{"formula": "ZrSi2", "sg": "Cmcm", "case": "at 600 K", "xc": "DFT-r2SCAN", "median speed of heat-carrying phonons along the lowest-κ direction [km s⁻¹]": 3.4, "median relaxation time of heat-carrying phonons along the lowest-κ direction [ps]": 11}
{"formula": "Mg2P2Se6", "sg": "C2/m", "case": "at 600 K", "xc": "r2SCAN+rVV10", "median speed of heat-carrying phonons along the lowest-κ direction [km s⁻¹]": 1.6, "median relaxation time of heat-carrying phonons along the lowest-κ direction [ps]": 26}
{"formula": "Ni1 Pt1 S4", "sg": "P2/m, #10", "case": "calculated at 300 K", "xc": "r2SCAN+rVV10", "median speed of heat-carrying phonons along the lowest-κ direction [km s⁻¹]": 1.1, "median relaxation time of heat-carrying phonons along the lowest-κ direction [ps]": 67}
{"formula": "Ba1 Ca1 P2 Zn1", "sg": "Cmc2₁, #36", "case": "calculated at 600 K", "xc": "r2SCAN+rVV10", "median group speed of heat-carrying modes in the direction of best heat conduction [km s⁻¹]": 1.5, "median phonon scattering time for heat-carrying modes in the direction of best heat conduction [ps]": 3.8}
{"formula": "As1 Sb2 Se2", "sg": "C2/m, #12", "case": "calculated at 600 K", "xc": "r2SCAN+rVV10", "median speed of heat-carrying phonons along the lowest-κ direction [km s⁻¹]": 1.1, "median relaxation time of heat-carrying phonons along the lowest-κ direction [ps]": 12}
{"formula": "Al1 Ga1 S4 Sr1", "sg": "P4/nbm, #125", "case": "calculated at 600 K", "xc": "DFT-r2SCAN", "median speed of heat-carrying phonons along the lowest-κ direction [km s⁻¹]": 1.7, "median relaxation time of heat-carrying phonons along the lowest-κ direction [ps]": 4.3}
{"formula": "Ca1 Fr2 H4", "sg": "I4/mmm, #139", "case": "calculated at 300 K", "xc": "DFT-r2SCAN", "median group speed of heat-carrying modes in the direction of best heat conduction [km s⁻¹]": 1.1, "median phonon scattering time for heat-carrying modes in the direction of best heat conduction [ps]": 26}
{"formula": "Ag3Mg2PtO6", "sg": "C2/m", "case": "at 600 K", "xc": "DFT-r2SCAN", "median group speed of heat-carrying modes in the direction of best heat conduction [km s⁻¹]": 3.3, "median phonon scattering time for heat-carrying modes in the direction of best heat conduction [ps]": 22}
{"formula": "K1 Mg1 Sb1", "sg": "P4/nmm, #129", "case": "calculated at 300 K", "xc": "r2SCAN+rVV10", "median speed of heat-carrying phonons along the lowest-κ direction [km s⁻¹]": 1.0, "median relaxation time of heat-carrying phonons along the lowest-κ direction [ps]": 15}
{"formula": "B2 Ba1 C2", "sg": "I4/mcm, #140", "case": "calculated at 300 K", "xc": "DFT-r2SCAN", "median speed of heat-carrying phonons along the lowest-κ direction [km s⁻¹]": 2.7, "median relaxation time of heat-carrying phonons along the lowest-κ direction [ps]": 46}
{"formula": "Ga2 S3", "sg": "Cm, #8", "case": "calculated at 600 K", "xc": "r2SCAN+rVV10", "median group speed of heat-carrying modes in the direction of best heat conduction [km s⁻¹]": 2.1, "median phonon scattering time for heat-carrying modes in the direction of best heat conduction [ps]": 8.3}
{"formula": "Al3 In1 Te4", "sg": "P6₃mc, #186", "case": "calculated at 300 K", "xc": "r2SCAN+rVV10", "median speed of heat-carrying phonons along the lowest-κ direction [km s⁻¹]": 1.1, "median relaxation time of heat-carrying phonons along the lowest-κ direction [ps]": 74}
{"formula": "O6 Pd1 Sr1 Te1", "sg": "P312, #149", "case": "calculated at 600 K", "xc": "DFT-r2SCAN", "median speed of heat-carrying phonons along the lowest-κ direction [km s⁻¹]": 1.6, "median relaxation time of heat-carrying phonons along the lowest-κ direction [ps]": 6.9}
{"formula": "Al4 W1", "sg": "Cm, #8", "case": "calculated at 300 K", "xc": "DFT-r2SCAN", "median speed of heat-carrying phonons along the lowest-κ direction [km s⁻¹]": 2.5, "median relaxation time of heat-carrying phonons along the lowest-κ direction [ps]": 14}
{"formula": "S1 Sb2 Te2", "sg": "R3̄m, #166", "case": "calculated at 300 K", "xc": "r2SCAN+rVV10", "median speed of heat-carrying phonons along the lowest-κ direction [km s⁻¹]": 1.1, "median relaxation time of heat-carrying phonons along the lowest-κ direction [ps]": 50}
{"formula": "K1 Pt2 Se3", "sg": "R3̄m, #166", "case": "calculated at 300 K", "xc": "r2SCAN+rVV10", "median group speed of heat-carrying modes in the direction of best heat conduction [km s⁻¹]": 1.4, "median phonon scattering time for heat-carrying modes in the direction of best heat conduction [ps]": 34}
{"formula": "Cs2 Li1 O4 P1", "sg": "Cmc2₁, #36", "case": "calculated at 300 K", "xc": "DFT-r2SCAN", "median group speed of heat-carrying modes in the direction of best heat conduction [km s⁻¹]": 1.6, "median phonon scattering time for heat-carrying modes in the direction of best heat conduction [ps]": 7.2}
{"formula": "KSbO2", "sg": "C2/c", "case": "at 300 K", "xc": "DFT-r2SCAN", "median group speed of heat-carrying modes in the direction of best heat conduction [km s⁻¹]": 2.2, "median phonon scattering time for heat-carrying modes in the direction of best heat conduction [ps]": 6.4}
{"formula": "Cl3 La3 O6 U1", "sg": "P6₃/m, #176", "case": "calculated at 300 K", "xc": "DFT-r2SCAN", "median speed of heat-carrying phonons along the lowest-κ direction [km s⁻¹]": 1.5, "median relaxation time of heat-carrying phonons along the lowest-κ direction [ps]": 7.6}
{"formula": "Ba2 F1 N2", "sg": "C2/c, #15", "case": "calculated at 300 K", "xc": "DFT-r2SCAN", "median group speed of heat-carrying modes in the direction of best heat conduction [km s⁻¹]": 1.5, "median phonon scattering time for heat-carrying modes in the direction of best heat conduction [ps]": 6.5}
{"formula": "Nb2 O8 Zn1 Zr1", "sg": "P2, #3", "case": "calculated at 300 K", "xc": "DFT-r2SCAN", "median group speed of heat-carrying modes in the direction of best heat conduction [km s⁻¹]": 2.3, "median phonon scattering time for heat-carrying modes in the direction of best heat conduction [ps]": 4.0}
{"formula": "La4 O4 S3", "sg": "Amm2, #38", "case": "calculated at 300 K", "xc": "DFT-r2SCAN", "median group speed of heat-carrying modes in the direction of best heat conduction [km s⁻¹]": 1.9, "median phonon scattering time for heat-carrying modes in the direction of best heat conduction [ps]": 9.7}
{"formula": "CdCl2-type CoCl₂", "case": "calculated at 300 K", "xc": "r2SCAN+U+rVV10", "median group speed of heat-carrying modes in the direction of best heat conduction [km s⁻¹]": 2.4, "median phonon scattering time for heat-carrying modes in the direction of best heat conduction [ps]": 5.2}
{"formula": "Al1 Ba1 F1 Ge1", "sg": "P4/nmm, #129", "case": "calculated at 300 K", "xc": "DFT-r2SCAN", "median speed of heat-carrying phonons along the lowest-κ direction [km s⁻¹]": 1.6, "median relaxation time of heat-carrying phonons along the lowest-κ direction [ps]": 25}
{"formula": "Al1 Ga1 O2", "sg": "R3̄m, #166", "case": "calculated at 600 K", "xc": "DFT-r2SCAN", "remark": "These force constants put the top of the spectrum at 736 cm⁻¹, where frozen waves give 822, so the fit is doubtful", "median group speed of heat-carrying modes in the direction of best heat conduction [km s⁻¹]": 4.0, "median phonon scattering time for heat-carrying modes in the direction of best heat conduction [ps]": 2.3}
{"formula": "Ga1 In1 Mn1 S4", "sg": "R3m, #160", "case": "calculated at 300 K", "xc": "r2SCAN+rVV10", "median speed of heat-carrying phonons along the lowest-κ direction [km s⁻¹]": 1.4, "median relaxation time of heat-carrying phonons along the lowest-κ direction [ps]": 52}
{"formula": "ramsdellite MnO2", "sg": "Pnma", "case": "at 600 K", "xc": "r2SCAN+U", "median group speed of heat-carrying modes in the direction of best heat conduction [km s⁻¹]": 3.8, "median phonon scattering time for heat-carrying modes in the direction of best heat conduction [ps]": 5.6}
{"formula": "As2 Ca1 O6", "sg": "P3̄1m, #162", "case": "calculated at 300 K", "xc": "DFT-r2SCAN", "median speed of heat-carrying phonons along the lowest-κ direction [km s⁻¹]": 2.2, "median relaxation time of heat-carrying phonons along the lowest-κ direction [ps]": 13}
{"formula": "MnOF", "sg": "Imma", "case": "at 300 K", "xc": "r2SCAN+U", "median group speed of heat-carrying modes in the direction of best heat conduction [km s⁻¹]": 4.2, "median phonon scattering time for heat-carrying modes in the direction of best heat conduction [ps]": 5.7}
{"formula": "Cl2 O1 Ru1", "sg": "Immm, #71", "case": "calculated at 600 K", "xc": "r2SCAN+rVV10", "remark": "These force constants put the top of the spectrum at 860 cm⁻¹, where frozen waves give 912, so the fit is doubtful", "median speed of heat-carrying phonons along the lowest-κ direction [km s⁻¹]": 1.3, "median relaxation time of heat-carrying phonons along the lowest-κ direction [ps]": 20}
{"formula": "Al1 In1 Se2", "sg": "I4/mcm, #140", "case": "calculated at 300 K", "xc": "r2SCAN+rVV10", "median speed of heat-carrying phonons along the lowest-κ direction [km s⁻¹]": 1.2, "median relaxation time of heat-carrying phonons along the lowest-κ direction [ps]": 7.8}
{"formula": "F1 Rh1 Se1", "sg": "C2/m, #12", "case": "calculated at 600 K", "xc": "r2SCAN+rVV10", "median group speed of heat-carrying modes in the direction of best heat conduction [km s⁻¹]": 2.1, "median phonon scattering time for heat-carrying modes in the direction of best heat conduction [ps]": 6.1}